{"compound": "Ga2Al4AsBi5", "space_group": "P3m1, trigonal", "system": "in the unit cell of Ga2Al4AsSb5", "method": "r2SCAN", "mean distance to the nearest neighbour [Å]": 2.609, "mean distance from the Bi site to its 4 nearest neighbours [Å]": 2.660}
{"compound": "C6H4Br2O2Se", "space_group": "Pc, monoclinic", "system": "at a pressure of 0.5 GPa", "method": "r2SCAN+D3(BJ)", "lowest optical phonon at the zone centre (negative if imaginary) [cm⁻¹]": 24.48}